Simulation summary

At the DFT-r2SCAN level, Zn₂RuMgY₄ (#166) shows a distance between the nearest yttrium and ruthenium atoms of 2.82 angstrom, a distance between the nearest yttrium and zinc atoms of 2.97 angstrom and a distance between the nearest yttrium and magnesium atoms of 3.20 angstrom. At the DFT-r2SCAN level, NiFeCr (#107) shows a mean Cr Bader volume of 10.8 Å³, a mean Fe Bader volume of 12.0 Å³ and a mean Ni Bader volume of 12.9 Å³. At the r2SCAN+U level, CrK₂OF₅ (#63) shows a fluorine 2p occupation number per atom of 5.6 and a F 2p-band center vs. VBM (occupied states) of -2.44 eV. At the DFT-r2SCAN level, HfBa₄N₄ (#2) shows a stiffness coefficient c24 of 2.9 GPa, a stiffness coefficient c25 of 14.8 GPa, a stiffness coefficient c26 of 4.0 GPa, a stiffness coefficient c34 of -9.8 GPa, a stiffness coefficient c35 of -0.1 GPa and a stiffness coefficient c36 of 10.5 GPa. According to DFT-r2SCAN, V2CoRh (P4/mmm) has a vanadium 3d density of states at the Fermi energy per eV per vanadium atom of 1.42, a cobalt 3d density of states at the Fermi energy per eV per cobalt atom of 0.48 and a rhodium 4d density of states at the Fermi energy per eV per rhodium atom of 0.38. At the DFT-r2SCAN level, In₂BaSi₃O₁₀ (#11) shows an average Bader charge of Ba of 1.67 e, an average Bader charge of In of 2.06 e, an average Bader charge of Si of 3.32 e and an average Bader charge of O of -1.57 e. At the r2SCAN+rVV10 shifted to the HSE06 gap level, Ba₄RbSb₃O (#140) shows a calculated absorption onset energy minus bandgap of 0.47 eV, a direct absorption onset at α = 10 μm⁻¹ of 2.43 eV, an α_direct at λ = 589 nm of 2.2 per μm and a photovoltaic efficiency limit of a 0.5 μm film from direct optical transitions of 19.9 %. At the r2SCAN+rVV10 level, Ca(SCN)₂·4H₂O (#154) shows a m_h* (ab plane) of 35 m_0 and a hole effective mass along [001] of 9.9 m_0.